First-principles data

zinc-blende Si0.5Ge0.5, nitrogen on the silicon site, an ordered alloy, charge 0, spin 1/2, about Td symmetry, nucleus: Ge with 1 N at 2.13 Å and 3 Si at 2.44 Å, with the most spin, mean of 4 alike | PBEsol on HSE06 geometries (remark: the isotropic part lacks core polarization) | a_iso(⁷³Ge): -31.3 MHz | ⁷³Ge axial hyperfine parameter b (defined by A∥ = a + 2b): -3.06 MHz
diamond-cubic germanium, pair made of a single vacancy and fluorine in an interstitial position, at the measured lattice, charge -2, spin 1/2, about C1 symmetry, nucleus: Ge with 3 Ge at 2.46 to 2.52 Å and 1 F at 2.60 Å, with the most spin | DD-PBE0 on HSE06 geometries (remark: probably depends on the cell's size; sensitive to the k-mesh; the isotropic part lacks core polarization) | a_iso(⁷³Ge): -183 MHz | ⁷³Ge axial hyperfine parameter b (defined by A∥ = a + 2b): -7.41 MHz